hybrid DFT (HSE06) predicts that Ag on Hf's site in HfO2 (space group Pca21) has a distance from the Ag atom to its nearest neighbour, O (charge +1) of 1.98 Å, a displacement of the Ag atom from the lattice site (charge +1) of 0.24 Å, a distance from the Ag atom to its nearest neighbour, O (charge 0) of 1.99 Å, a displacement of the Ag atom from the lattice site (charge 0) of 0.26 Å, a distance from the Ag atom to its nearest neighbour, O (charge -1) of 1.99 Å and a displacement of the Ag atom from the lattice site (charge -1) of 0.22 Å.